[DFT-HSE06] Bi4As2S3 in P-3m1: calculated E_gap = 0.90 eV